First-principles data

PET-OMat-S (machine-learned potential) run on Ni3Pt3Co (space group Imm2) finished: B0 = 207 GPa